First-principles data

| Compound | Symmetry | System | Theory | Remark | Result |
|---|---|---|---|---|---|
| LaAl$_{2}$Ge$_{2}$ | P$\bar{3}$m1 | under uniaxial strain of -2% in the [0001] direction | MACE-MPA-0 (machine-learned potential) | - | strain energy 1.808 meV atom⁻¹; uniaxial tensile stress (negative in compression) -1.303 GPa |
| MgZnO$_{2}$ | R$\bar{3}$m | under uniaxial strain of +1.6% in the [1$\bar{1}$00] direction | DFT-LDA | - | strain energy 2.116 meV atom⁻¹; uniaxial tensile stress (negative in compression) 4.502 GPa |
| AuGa$_{2}$ | Fm$\bar{3}$m | +1.5% biaxial strain parallel to (001) | vdW-DF-C09 | doubtful | strain energy 1.431 meV atom⁻¹ |
| zinc-blende SiC | - | under uniaxial strain of -0.8% in the [110] direction | Tersoff (force field) | - | strain energy 0.931 meV atom⁻¹; uniaxial tensile stress (negative in compression) -3.598 GPa |
| alpha-quartz SiO$_{2}$ | - | +2% biaxial strain parallel to (0001) | PET-OMat-S (machine-learned potential) | - | strain energy 2.903 meV atom⁻¹; average in-plane stress (tensile positive) 1.684 GPa |
| SrHgO$_{2}$ | R$\bar{3}$m | ε$_{biax}$ = +1.5% in the (0001) plane, all other strains zero | GGA-PBEsol | - | strain energy 2.843 meV atom⁻¹; average in-plane stress (tensile positive) 1.570 GPa |
| HP3-SiS$_{2}$ | - | ε$_{biax}$ = -4.5% in the (001) plane, all other strains zero | GGA-PBE | - | strain energy 16.41 meV atom⁻¹; average in-plane stress (tensile positive) -2.626 GPa |
| delafossite CuAlO$_{2}$ | R$\bar{3}$m | +0.5% biaxial strain parallel to (0001) | PBEsol+D3 | - | strain energy 0.557 meV atom⁻¹; average in-plane stress (tensile positive) 1.738 GPa |
| zinc-blende GaSb | F-43m | -1.2% biaxial strain in the (001) plane | r²SCAN | - | strain energy 2.340 meV atom⁻¹; average in-plane stress (tensile positive) -1.108 GPa |
| zinc-blende GaP | - | -2% biaxial strain parallel to (111) | GFN1-xTB (tight binding) | - | strain energy 8.990 meV atom⁻¹; average in-plane stress (tensile positive) -3.308 GPa |
| KO$_{3}$Br | R3m | +1.2% biaxial strain parallel to (0001) | SevenNet-0 (machine-learned potential) | - | strain energy 0.804 meV atom⁻¹; average in-plane stress (tensile positive) 0.599 GPa |
| zinc-blende GaAs | F-43m | +4.5% biaxial strain in the (001) plane, other dimensions held | GGA-PBEsol | - | strain energy 39.01 meV atom⁻¹; average in-plane stress (tensile positive) 5.691 GPa |
| B$_{3}$N$_{2}$As | I$\bar{4}$m2 | -1.6% biaxial strain parallel to (001) | PET-MAD-S 1.6 (machine-learned potential) | - | strain energy 4.822 meV atom⁻¹; average in-plane stress (tensile positive) -6.042 GPa |
| zinc-blende CdTe | - | under uniaxial strain of +2.4% in the [110] direction | Stillinger-Weber (force field) | - | strain energy 2.428 meV atom⁻¹; uniaxial tensile stress (negative in compression) 0.930 GPa |
| hexagonal GaN | - | -1% biaxial strain parallel to (0001) | GFN1-xTB (tight binding) | - | strain energy 1.767 meV atom⁻¹; average in-plane stress (tensile positive) -2.219 GPa |
| Ca$_{3}$PCl$_{3}$ | Pm$\bar{3}$m | +3% biaxial strain parallel to (001) | PET-MAD-S 1.6+D3(BJ) (machine-learned potential) | - | strain energy 14.95 meV atom⁻¹; average in-plane stress (tensile positive) 2.853 GPa |
| cubic BAs | F$\bar{4}$3m | -1.2% biaxial strain parallel to (111) | PET-OMAD-S (machine-learned potential) | - | strain energy 4.173 meV atom⁻¹; average in-plane stress (tensile positive) -4.210 GPa |
| L12 ZrIr$_{3}$ | - | +1.5% biaxial strain parallel to (001) | PET-OMAD-S (machine-learned potential) | - | strain energy 8.361 meV atom⁻¹; average in-plane stress (tensile positive) 5.731 GPa |
| hexagonal CdSe | - | ε$_{biax}$ = -3% in the (0001) plane, all other strains zero | PET-OMat-S (machine-learned potential) | - | strain energy 18.63 meV atom⁻¹; average in-plane stress (tensile positive) -3.519 GPa |
| α-LiAlO$_{2}$ | R$\bar{3}$m | under uniaxial strain of -4.5% in the [0001] direction | rigid-ion Morse (force field) | - | strain energy 13.23 meV atom⁻¹; uniaxial tensile stress (negative in compression) -11.91 GPa |
| cristobalite-type BPO$_{4}$ | I$\bar{4}$ | +0.5% biaxial strain parallel to (110) | MACE-MPA-0 (machine-learned potential) | - | strain energy 0.280 meV atom⁻¹; average in-plane stress (tensile positive) 0.815 GPa |
| perovskite KTaO$_{3}$ | - | -2% biaxial strain parallel to (001) | GGA-PBEsol | - | strain energy 17.78 meV atom⁻¹; average in-plane stress (tensile positive) -11.41 GPa |
| antifluorite Rb$_{2}$Se | - | +2.4% biaxial strain parallel to (001) | r²SCAN | - | strain energy 4.170 meV atom⁻¹; average in-plane stress (tensile positive) 0.645 GPa |
| Ba$_{2}$NH | R$\bar{3}$m | -0.5% biaxial strain parallel to (0001) | PET-OMat-S (machine-learned potential) | - | strain energy 0.305 meV atom⁻¹; average in-plane stress (tensile positive) -0.397 GPa |
| zinc-blende ZnSe | - | +2% biaxial strain parallel to (111) | Stillinger-Weber (force field) | - | strain energy 6.614 meV atom⁻¹; average in-plane stress (tensile positive) 2.387 GPa |
| In$_{2}$AlN$_{3}$ | P$\bar{3}$m1 | under uniaxial strain of +2.4% in the [0001] direction, other dimensions fixed | PET-MAD-S 1.6 (machine-learned potential) | - | strain energy 8.677 meV atom⁻¹; uniaxial tensile stress (negative in compression) 10.27 GPa |
| c-BN | - | ε$_{biax}$ = +1% in the (001) plane, all other strains zero | PBEsol+D3(BJ) | - | strain energy 3.487 meV atom⁻¹; average in-plane stress (tensile positive) 9.428 GPa |
| wurtzite AlN | P6$_{3}$mc | under uniaxial strain of +2.4% in the [1$\bar{1}$00] direction, other dimensions fixed | GGA-PBEsol | - | strain energy 6.898 meV atom⁻¹; uniaxial tensile stress (negative in compression) 8.803 GPa |
| zinc-blende BP | F$\bar{4}$3m | under uniaxial strain of -0.5% in the [110] direction | PET-MAD-S 1.6 (machine-learned potential) | - | strain energy 0.313 meV atom⁻¹; uniaxial tensile stress (negative in compression) -1.803 GPa |
| Zr2Ni | I4/mcm | +2.4% uniaxial strain along [100] | EAM (force field) | - | strain energy 1.232 meV atom⁻¹; uniaxial tensile stress (negative in compression) 0.963 GPa |
| tetragonal LaC2 | I4/mmm | +1.2% biaxial strain in the (001) plane | PET-OMat-S (machine-learned potential) | - | strain energy 2.885 meV atom⁻¹; average in-plane stress (tensile positive) 2.176 GPa |
| MgGeN$_{2}$ | R3m | +2.4% biaxial strain parallel to (0001) | PET-MAD-S 1.6 (machine-learned potential) | - | strain energy 14.31 meV atom⁻¹; average in-plane stress (tensile positive) 7.556 GPa |